Relaxed structures from a DFT study of SiHMe3 adsorbed on GaN(0001), with OH on three in four of the top Ga atoms and H2O on the rest

They can include metastable forms and reference structures, such as a clean host or a free molecule. Learned potentials proposed many of the starting structures, and made any amorphous part.

A slab (C3Ga48H34N48O12Si), relaxed in r2SCAN+rVV10 with the first 57 atoms held:
146
Lattice="11.0056 0 0 -5.5028 9.5311 0 0 0 33" pbc="T T F"
H 1.828 0.011 5
H -0.904 1.588 5.001
H 1.827 3.166 5.001
H 7.331 3.188 5
H 4.599 4.765 5.001
H 7.33 6.343 5
H 1.828 6.365 5.001
H -0.904 7.942 5.001
H 1.827 9.52 5.001
N 7.339 0.003 6.021
N 4.586 1.588 5.954
N 10.085 1.588 6.021
N 1.836 3.18 6.021
N 7.339 3.174 6.02
N -0.917 4.766 5.954
N 4.582 4.765 6.021
N -3.667 6.357 6.02
N 1.836 6.351 6.021
N -0.921 7.942 6.021
N 4.586 7.942 5.954
N -3.667 9.528 6.02
Ga 3.708 0.068 6.604
Ga 0.917 1.588 6.64
Ga 6.341 1.589 6.604
Ga 3.708 3.109 6.604
Ga -1.795 3.245 6.604
Ga 0.839 4.766 6.604
Ga 6.42 4.765 6.64
Ga -1.795 6.286 6.604
Ga 3.708 6.422 6.604
Ga 0.917 7.942 6.64
Ga 6.342 7.943 6.604
Ga 3.708 9.463 6.603
N 3.668 0 8.56
N 9.171 0 8.56
N 0.917 1.589 8.56
N 6.42 1.589 8.56
N -1.834 3.177 8.56
N 3.668 3.177 8.56
N 0.917 4.766 8.56
N 6.42 4.766 8.56
N -1.834 6.354 8.56
N 3.668 6.354 8.56
N -4.586 7.943 8.56
N 0.917 7.943 8.56
Ga 1.834 0 9.198
Ga 7.337 0 9.198
Ga -0.917 1.589 9.198
Ga 4.586 1.589 9.198
Ga 1.834 3.177 9.198
Ga 7.337 3.177 9.198
Ga -0.917 4.766 9.198
Ga 4.586 4.766 9.198
Ga -3.668 6.354 9.198
Ga 1.834 6.354 9.198
Ga -0.917 7.943 9.198
Ga 4.586 7.943 9.198
N -0.912 1.601 11.132
N 1.836 3.173 11.143
N 7.336 3.164 11.145
N -0.917 4.775 11.142
N 4.585 4.77 11.142
N 7.338 6.341 11.133
N 1.828 6.356 11.141
N -0.913 7.941 11.144
N 4.585 7.955 11.136
N -3.666 9.525 11.13
N 4.59 1.591 11.154
N 1.824 9.529 11.151
Ga 9.168 0.021 11.773
Ga 0.919 1.575 11.778
Ga 6.419 1.584 11.827
Ga -1.83 3.19 11.792
Ga 3.671 3.178 11.786
Ga 0.913 4.764 11.788
Ga 6.427 4.753 11.782
Ga -1.838 6.357 11.803
Ga 3.664 6.369 11.764
Ga -4.579 7.932 11.767
Ga 0.913 7.938 11.815
Ga -1.835 9.528 11.79
N 9.179 0.041 13.708
N 0.932 1.566 13.709
N -1.827 3.201 13.727
N 6.418 4.736 13.715
N 0.921 4.754 13.734
N -1.854 6.359 13.746
N 3.675 6.389 13.71
N 6.423 7.92 13.699
N -1.843 9.528 13.723
N 6.414 1.573 13.805
N 3.67 3.198 13.753
N 0.916 7.92 13.765
Ga 1.824 3.162 14.305
Ga 4.596 4.793 14.282
Ga 4.598 7.982 14.267
Ga -0.899 1.624 14.364
Ga 4.559 1.578 14.395
Ga 7.358 3.17 14.4
Ga -0.916 4.781 14.403
Ga 1.847 6.336 14.389
Ga 7.317 6.339 14.383
Ga -0.936 7.944 14.398
Ga -3.669 9.507 14.372
Ga 1.855 9.504 14.402
O 4.212 1.646 16.208
O -0.603 1.792 16.17
O 1.869 2.864 16.225
O 7.663 3.35 16.209
O -0.695 5.073 16.201
O 4.582 5.069 16.198
O 2.179 6.099 16.189
O 6.971 6.232 16.2
O -1.003 8.177 16.216
O 4.678 8.227 16.189
O 2.234 9.348 16.198
O -3.953 9.36 16.193
H 2.689 2.3 16.413
H 3.703 5.524 16.416
H 5.387 5.642 16.404
H 3.859 8.745 16.436
H 5.54 8.737 16.385
H 1.029 2.373 16.456
H 7.394 5.414 16.514
H 4.267 0.751 16.579
H 9.613 2.116 16.623
H 1.436 5.638 16.607
H -3.314 8.735 16.567
H -1.275 4.51 16.725
H -0.949 7.314 16.652
H 1.566 8.831 16.665
H 6.981 2.967 16.773
H 5.283 2.943 18.026
H 8.195 1.261 18.067
H -0.019 9.469 18.483
C 5.607 3.177 19.044
H 6.213 4.087 19.02
C 8.248 1.585 19.11
H 8.792 2.532 19.156
C 5.576 0.155 19.551
H 4.7 3.405 19.61
H 8.834 0.84 19.654
Si 6.526 1.745 19.826
H 4.565 0.218 19.961
H 0.57 8.835 20.022
H 6.639 1.998 21.292

A slab (C3Ga48H34N48O12Si), relaxed in r2SCAN+rVV10 with the first 57 atoms held:
146
Lattice="11.0056 0 0 -5.5028 9.5311 0 0 0 33" pbc="T T F"
H 1.828 0.011 5
H -0.904 1.588 5.001
H 1.827 3.166 5.001
H 7.331 3.188 5
H 4.599 4.765 5.001
H 7.33 6.343 5
H 1.828 6.365 5.001
H -0.904 7.942 5.001
H 1.827 9.52 5.001
N 7.339 0.003 6.021
N 4.586 1.588 5.954
N 10.085 1.588 6.021
N 1.836 3.18 6.021
N 7.339 3.174 6.02
N -0.917 4.766 5.954
N 4.582 4.765 6.021
N -3.667 6.357 6.02
N 1.836 6.351 6.021
N -0.921 7.942 6.021
N 4.586 7.942 5.954
N -3.667 9.528 6.02
Ga 3.708 0.068 6.604
Ga 0.917 1.588 6.64
Ga 6.341 1.589 6.604
Ga 3.708 3.109 6.604
Ga -1.795 3.245 6.604
Ga 0.839 4.766 6.604
Ga 6.42 4.765 6.64
Ga -1.795 6.286 6.604
Ga 3.708 6.422 6.604
Ga 0.917 7.942 6.64
Ga 6.342 7.943 6.604
Ga 3.708 9.463 6.603
N 3.668 0 8.56
N 9.171 0 8.56
N 0.917 1.589 8.56
N 6.42 1.589 8.56
N -1.834 3.177 8.56
N 3.668 3.177 8.56
N 0.917 4.766 8.56
N 6.42 4.766 8.56
N -1.834 6.354 8.56
N 3.668 6.354 8.56
N -4.586 7.943 8.56
N 0.917 7.943 8.56
Ga 1.834 0 9.198
Ga 7.337 0 9.198
Ga -0.917 1.589 9.198
Ga 4.586 1.589 9.198
Ga 1.834 3.177 9.198
Ga 7.337 3.177 9.198
Ga -0.917 4.766 9.198
Ga 4.586 4.766 9.198
Ga -3.668 6.354 9.198
Ga 1.834 6.354 9.198
Ga -0.917 7.943 9.198
Ga 4.586 7.943 9.198
N -0.912 1.601 11.132
N 1.836 3.173 11.143
N 7.337 3.163 11.145
N -0.916 4.774 11.141
N 4.586 4.769 11.142
N 7.338 6.34 11.133
N 1.828 6.357 11.143
N -0.912 7.94 11.145
N 4.585 7.955 11.135
N -3.667 9.525 11.129
N 4.59 1.591 11.154
N 1.823 9.528 11.152
Ga 9.168 0.021 11.772
Ga 0.919 1.575 11.778
Ga 6.419 1.583 11.828
Ga -1.831 3.189 11.792
Ga 3.67 3.178 11.785
Ga 0.913 4.765 11.787
Ga 6.427 4.752 11.783
Ga -1.838 6.356 11.8
Ga 3.664 6.369 11.765
Ga -4.579 7.931 11.767
Ga 0.914 7.939 11.82
Ga -1.836 9.527 11.787
N 9.179 0.039 13.706
N 0.932 1.566 13.709
N -1.827 3.2 13.726
N 6.42 4.733 13.717
N 0.921 4.755 13.734
N -1.854 6.356 13.742
N 3.676 6.388 13.711
N 6.425 7.919 13.699
N -1.844 9.527 13.717
N 6.414 1.572 13.805
N 3.669 3.198 13.753
N 0.916 7.923 13.776
Ga 1.823 3.163 14.304
Ga 4.597 4.792 14.283
Ga 4.6 7.981 14.268
Ga -0.899 1.621 14.363
Ga 4.557 1.577 14.388
Ga 7.361 3.167 14.404
Ga -0.917 4.78 14.402
Ga 1.849 6.335 14.392
Ga 7.319 6.337 14.383
Ga -0.941 7.943 14.392
Ga -3.668 9.507 14.371
Ga 1.859 9.507 14.41
O 4.198 1.624 16.2
O -0.618 1.802 16.17
O 1.865 2.865 16.226
O 7.668 3.333 16.213
O -0.701 5.085 16.199
O 4.587 5.063 16.2
O 2.19 6.095 16.189
O 6.967 6.232 16.199
O -1.064 8.166 16.207
O 4.674 8.232 16.187
O -3.951 9.364 16.194
O 2.281 9.399 16.201
H 2.679 2.292 16.41
H 3.708 5.52 16.417
H 5.394 5.637 16.402
H 5.536 8.739 16.384
H 3.855 8.761 16.423
H 4.237 0.719 16.549
H 1.022 2.38 16.46
H 7.401 5.426 16.525
H 9.574 2.104 16.597
H 1.443 5.649 16.615
H -0.985 7.304 16.641
H -3.317 8.728 16.558
H -1.254 4.498 16.726
H 1.609 8.96 16.736
H 6.986 2.945 16.774
H 5.271 2.903 17.991
H 0.02 9.174 18.17
H 2.886 1.041 18.635
C 5.611 2.907 19.03
H 6.702 2.974 19.058
C 0.368 9.376 19.187
H 1.453 9.51 19.164
H 5.213 3.807 19.503
C 3.157 1.175 19.686
H 0.153 8.488 19.784
Si 5.008 1.354 19.885
H 2.628 2.057 20.054
H 2.78 0.309 20.235
H 5.331 1.454 21.339

A slab (C3Ga48H34N48O12Si), relaxed in r2SCAN+rVV10 with the first 57 atoms held:
146
Lattice="11.0056 0 0 -5.5028 9.5311 0 0 0 33" pbc="T T F"
H 1.828 0.011 5
H -0.904 1.588 5.001
H 1.827 3.166 5.001
H 7.331 3.188 5
H 4.599 4.765 5.001
H 7.33 6.343 5
H 1.828 6.365 5.001
H -0.904 7.942 5.001
H 1.827 9.52 5.001
N 7.339 0.003 6.021
N 4.586 1.588 5.954
N 10.085 1.588 6.021
N 1.836 3.18 6.021
N 7.339 3.174 6.02
N -0.917 4.766 5.954
N 4.582 4.765 6.021
N -3.667 6.357 6.02
N 1.836 6.351 6.021
N -0.921 7.942 6.021
N 4.586 7.942 5.954
N -3.667 9.528 6.02
Ga 3.708 0.068 6.604
Ga 0.917 1.588 6.64
Ga 6.341 1.589 6.604
Ga 3.708 3.109 6.604
Ga -1.795 3.245 6.604
Ga 0.839 4.766 6.604
Ga 6.42 4.765 6.64
Ga -1.795 6.286 6.604
Ga 3.708 6.422 6.604
Ga 0.917 7.942 6.64
Ga 6.342 7.943 6.604
Ga 3.708 9.463 6.603
N 3.668 0 8.56
N 9.171 0 8.56
N 0.917 1.589 8.56
N 6.42 1.589 8.56
N -1.834 3.177 8.56
N 3.668 3.177 8.56
N 0.917 4.766 8.56
N 6.42 4.766 8.56
N -1.834 6.354 8.56
N 3.668 6.354 8.56
N -4.586 7.943 8.56
N 0.917 7.943 8.56
Ga 1.834 0 9.198
Ga 7.337 0 9.198
Ga -0.917 1.589 9.198
Ga 4.586 1.589 9.198
Ga 1.834 3.177 9.198
Ga 7.337 3.177 9.198
Ga -0.917 4.766 9.198
Ga 4.586 4.766 9.198
Ga -3.668 6.354 9.198
Ga 1.834 6.354 9.198
Ga -0.917 7.943 9.198
Ga 4.586 7.943 9.198
N -0.913 1.602 11.133
N 1.836 3.172 11.143
N 7.336 3.164 11.144
N -0.917 4.776 11.142
N 4.585 4.77 11.142
N 7.339 6.342 11.133
N 1.828 6.356 11.142
N -0.913 7.941 11.146
N 4.585 7.956 11.136
N -3.667 9.525 11.132
N 1.825 9.526 11.149
N 4.587 1.59 11.152
Ga 9.168 0.022 11.774
Ga 0.919 1.575 11.779
Ga 6.417 1.58 11.819
Ga -1.83 3.191 11.792
Ga 3.671 3.178 11.785
Ga 0.914 4.764 11.787
Ga 6.426 4.754 11.78
Ga -1.838 6.358 11.805
Ga 3.664 6.369 11.765
Ga -4.579 7.931 11.77
Ga 0.914 7.938 11.817
Ga -1.836 9.528 11.792
N 9.179 0.042 13.71
N 0.931 1.566 13.711
N -1.828 3.205 13.728
N 6.418 4.737 13.713
N 0.923 4.754 13.733
N -1.854 6.359 13.749
N 3.676 6.389 13.71
N 6.423 7.918 13.704
N -1.844 9.529 13.726
N 6.41 1.566 13.788
N 3.671 3.197 13.752
N 0.917 7.922 13.769
Ga 1.825 3.162 14.303
Ga 4.596 4.792 14.283
Ga 4.597 7.983 14.268
Ga -0.9 1.626 14.368
Ga 4.562 1.578 14.395
Ga 7.352 3.162 14.382
Ga -0.914 4.781 14.406
Ga 1.848 6.336 14.388
Ga 7.318 6.335 14.388
Ga -0.935 7.945 14.402
Ga -3.67 9.507 14.373
Ga 1.855 9.508 14.405
O 4.245 1.661 16.215
O -0.616 1.81 16.174
O 1.889 2.864 16.224
O 7.578 3.258 16.201
O -0.639 5.106 16.189
O 4.571 5.072 16.198
O 2.185 6.107 16.189
O 6.964 6.235 16.206
O -1.009 8.18 16.219
O 4.667 8.242 16.191
O -3.957 9.37 16.196
O 2.227 9.385 16.207
H 2.714 2.305 16.413
H 3.688 5.532 16.408
H 5.375 5.643 16.406
H 5.53 8.749 16.386
H 3.85 8.768 16.432
H 1.053 2.373 16.463
H 4.303 0.766 16.587
H 9.595 2.164 16.597
H 7.389 5.437 16.561
H 1.434 5.652 16.6
H -0.931 7.315 16.647
H -3.319 8.743 16.568
H 6.904 2.752 16.67
H 1.559 8.867 16.673
H -1.227 4.63 16.788
H 8.162 1.665 18.354
H 5.825 3.779 18.354
H -2.229 4.725 18.447
H 9.622 1.975 19.292
C 8.537 2.106 19.281
C 6.224 4.159 19.297
H 5.969 5.22 19.355
Si 8.068 3.906 19.478
H 8.13 1.521 20.11
H 5.694 3.649 20.106
C -2.38 4.527 21.151
H -1.301 4.417 21.278
H -2.625 5.583 21.283
H 8.138 3.97 21.955

A slab (C3Ga48H34N48O12Si), relaxed in r2SCAN+rVV10 with the first 57 atoms held:
146
Lattice="11.0056 0 0 -5.5028 9.5311 0 0 0 33" pbc="T T F"
H 1.828 0.011 5
H -0.904 1.588 5.001
H 1.827 3.166 5.001
H 7.331 3.188 5
H 4.599 4.765 5.001
H 7.33 6.343 5
H 1.828 6.365 5.001
H -0.904 7.942 5.001
H 1.827 9.52 5.001
N 7.339 0.003 6.021
N 4.586 1.588 5.954
N 10.085 1.588 6.021
N 1.836 3.18 6.021
N 7.339 3.174 6.02
N -0.917 4.766 5.954
N 4.582 4.765 6.021
N -3.667 6.357 6.02
N 1.836 6.351 6.021
N -0.921 7.942 6.021
N 4.586 7.942 5.954
N -3.667 9.528 6.02
Ga 3.708 0.068 6.604
Ga 0.917 1.588 6.64
Ga 6.341 1.589 6.604
Ga 3.708 3.109 6.604
Ga -1.795 3.245 6.604
Ga 0.839 4.766 6.604
Ga 6.42 4.765 6.64
Ga -1.795 6.286 6.604
Ga 3.708 6.422 6.604
Ga 0.917 7.942 6.64
Ga 6.342 7.943 6.604
Ga 3.708 9.463 6.603
N 3.668 0 8.56
N 9.171 0 8.56
N 0.917 1.589 8.56
N 6.42 1.589 8.56
N -1.834 3.177 8.56
N 3.668 3.177 8.56
N 0.917 4.766 8.56
N 6.42 4.766 8.56
N -1.834 6.354 8.56
N 3.668 6.354 8.56
N -4.586 7.943 8.56
N 0.917 7.943 8.56
Ga 1.834 0 9.198
Ga 7.337 0 9.198
Ga -0.917 1.589 9.198
Ga 4.586 1.589 9.198
Ga 1.834 3.177 9.198
Ga 7.337 3.177 9.198
Ga -0.917 4.766 9.198
Ga 4.586 4.766 9.198
Ga -3.668 6.354 9.198
Ga 1.834 6.354 9.198
Ga -0.917 7.943 9.198
Ga 4.586 7.943 9.198
N -0.912 1.601 11.132
N 1.836 3.173 11.143
N 7.336 3.163 11.145
N -0.917 4.774 11.141
N 4.586 4.769 11.142
N 7.338 6.34 11.133
N 1.828 6.356 11.141
N -0.913 7.941 11.144
N 4.584 7.955 11.136
N -3.666 9.525 11.13
N 4.59 1.591 11.155
N 1.823 9.53 11.151
Ga 9.167 0.021 11.772
Ga 0.919 1.575 11.779
Ga 6.418 1.584 11.83
Ga -1.83 3.189 11.791
Ga 3.67 3.178 11.786
Ga 0.913 4.764 11.787
Ga 6.427 4.753 11.783
Ga -1.838 6.357 11.801
Ga 3.664 6.369 11.764
Ga -4.579 7.932 11.766
Ga 0.914 7.938 11.815
Ga -1.835 9.527 11.791
N 9.178 0.041 13.707
N 0.932 1.565 13.71
N -1.826 3.201 13.723
N 6.418 4.735 13.717
N 0.92 4.755 13.734
N -1.855 6.358 13.743
N 3.675 6.388 13.71
N 6.423 7.921 13.698
N -1.843 9.527 13.724
N 6.413 1.574 13.811
N 3.668 3.198 13.753
N 0.916 7.922 13.765
Ga 1.822 3.163 14.305
Ga 4.595 4.792 14.284
Ga 4.598 7.982 14.265
Ga -0.899 1.623 14.364
Ga 4.556 1.578 14.398
Ga 7.362 3.171 14.405
Ga -0.917 4.781 14.4
Ga 1.847 6.337 14.387
Ga 7.318 6.339 14.38
Ga -0.935 7.943 14.396
Ga -3.668 9.507 14.373
Ga 1.856 9.504 14.405
O 4.177 1.655 16.203
O -0.631 1.789 16.174
O 1.865 2.869 16.224
O 7.698 3.352 16.207
O -0.701 5.069 16.201
O 4.589 5.075 16.2
O 2.174 6.105 16.19
O 6.974 6.238 16.198
O -1.002 8.15 16.216
O 4.675 8.226 16.187
O 2.229 9.332 16.204
O -3.961 9.36 16.194
H 2.692 2.302 16.405
H 3.712 5.531 16.418
H 5.395 5.649 16.4
H 3.853 8.744 16.428
H 5.536 8.739 16.382
H 1.028 2.378 16.458
H 7.407 5.427 16.515
H 4.25 0.772 16.596
H 9.578 2.148 16.589
H 1.433 5.635 16.602
H -0.959 7.276 16.631
H -3.327 8.729 16.567
H 1.578 8.771 16.643
H -1.299 4.511 16.711
H 6.997 3.035 16.794
H 8.318 1.078 18.25
H 5.929 2.936 18.276
H -0.039 9.454 18.343
C 8.146 1.608 19.189
H 8.76 2.512 19.192
C 5.287 0.468 19.273
H 4.222 0.708 19.318
Si 6.332 2.014 19.384
H 8.494 0.969 20.005
H 0.007 9.321 20.102
C 6.016 2.903 20.999
H 4.963 3.168 21.106
H 6.6 3.823 21.066
H 6.29 2.273 21.849

A slab (C3Ga48H34N48O12Si), relaxed in r2SCAN+rVV10 with the first 57 atoms held:
146
Lattice="11.0056 0 0 -5.5028 9.5311 0 0 0 33" pbc="T T F"
H 1.828 0.011 5
H -0.904 1.588 5.001
H 1.827 3.166 5.001
H 7.331 3.188 5
H 4.599 4.765 5.001
H 7.33 6.343 5
H 1.828 6.365 5.001
H -0.904 7.942 5.001
H 1.827 9.52 5.001
N 7.339 0.003 6.021
N 4.586 1.588 5.954
N 10.085 1.588 6.021
N 1.836 3.18 6.021
N 7.339 3.174 6.02
N -0.917 4.766 5.954
N 4.582 4.765 6.021
N -3.667 6.357 6.02
N 1.836 6.351 6.021
N -0.921 7.942 6.021
N 4.586 7.942 5.954
N -3.667 9.528 6.02
Ga 3.708 0.068 6.604
Ga 0.917 1.588 6.64
Ga 6.341 1.589 6.604
Ga 3.708 3.109 6.604
Ga -1.795 3.245 6.604
Ga 0.839 4.766 6.604
Ga 6.42 4.765 6.64
Ga -1.795 6.286 6.604
Ga 3.708 6.422 6.604
Ga 0.917 7.942 6.64
Ga 6.342 7.943 6.604
Ga 3.708 9.463 6.603
N 3.668 0 8.56
N 9.171 0 8.56
N 0.917 1.589 8.56
N 6.42 1.589 8.56
N -1.834 3.177 8.56
N 3.668 3.177 8.56
N 0.917 4.766 8.56
N 6.42 4.766 8.56
N -1.834 6.354 8.56
N 3.668 6.354 8.56
N -4.586 7.943 8.56
N 0.917 7.943 8.56
Ga 1.834 0 9.198
Ga 7.337 0 9.198
Ga -0.917 1.589 9.198
Ga 4.586 1.589 9.198
Ga 1.834 3.177 9.198
Ga 7.337 3.177 9.198
Ga -0.917 4.766 9.198
Ga 4.586 4.766 9.198
Ga -3.668 6.354 9.198
Ga 1.834 6.354 9.198
Ga -0.917 7.943 9.198
Ga 4.586 7.943 9.198
N 7.326 0.001 11.146
N -0.914 1.6 11.136
N 4.586 1.588 11.148
N 1.839 3.165 11.136
N -0.92 4.767 11.149
N 4.588 4.773 11.139
N 7.34 6.348 11.146
N 1.833 6.355 11.14
N -0.921 7.941 11.141
N 4.589 7.958 11.138
N -3.664 9.524 11.132
N 7.337 3.171 11.155
Ga 9.169 0.02 11.767
Ga 0.924 1.56 11.807
Ga 6.41 1.586 11.81
Ga -1.829 3.179 11.803
Ga 3.675 3.178 11.772
Ga 0.918 4.751 11.759
Ga 6.418 4.762 11.785
Ga -1.833 6.359 11.795
Ga 3.676 6.371 11.761
Ga 0.905 7.942 11.781
Ga -4.576 7.952 11.806
Ga -1.847 9.53 11.828
N 9.168 0.037 13.707
N 0.923 1.57 13.72
N 3.678 3.197 13.725
N 6.404 4.744 13.733
N 0.93 4.752 13.711
N 3.669 6.385 13.715
N 0.917 7.922 13.73
N 6.407 7.912 13.742
N -1.821 9.527 13.749
N 6.417 1.583 13.788
N -1.833 3.196 13.769
N -1.837 6.354 13.763
Ga 1.834 3.133 14.249
Ga 4.577 4.783 14.349
Ga 1.841 6.344 14.267
Ga 7.318 6.35 14.303
Ga 4.595 7.982 14.275
Ga 1.842 9.513 14.347
Ga -0.873 1.602 14.364
Ga 4.551 1.579 14.374
Ga 7.34 3.169 14.374
Ga -0.896 4.772 14.374
Ga -0.931 7.969 14.383
Ga -3.659 9.488 14.818
O -0.683 1.612 16.216
O 4.351 1.779 16.223
O 1.975 2.96 16.221
O 7.436 3.402 16.234
O 4.268 4.93 16.188
O -0.527 5.024 16.187
O 1.994 6.039 16.194
O 7.124 5.976 16.207
O -0.702 7.955 16.244
O 4.352 8.242 16.225
O 2.061 9.277 16.187
H 2.907 5.55 16.338
H 3.366 8.605 16.331
H 2.859 2.475 16.386
H 7.268 4.98 16.369
H 4.898 9.03 16.444
H 1.233 2.38 16.5
H 1.235 5.467 16.458
H -0.508 7.028 16.473
H 1.289 8.807 16.541
H 4.323 0.902 16.627
H 9.504 1.896 16.646
H 4.937 5.483 16.61
H 6.699 2.949 16.669
H -1.074 4.505 16.786
H -3.401 6.55 16.909
H -1.975 7.842 17.329
O -2.677 7.415 17.892
H 1.219 0.598 18.058
H 5.37 7.418 18.58
H 2.824 0.957 18.702
C 1.882 0.443 18.913
Si -3.363 8.156 19.217
C 6.021 7.27 19.446
H 6.175 6.195 19.572
H 1.437 0.922 19.79
H 5.488 7.632 20.328
H -1.268 8.371 20.516
C -2.241 7.904 20.683
H -2.071 6.841 20.872
H -2.666 8.341 21.59
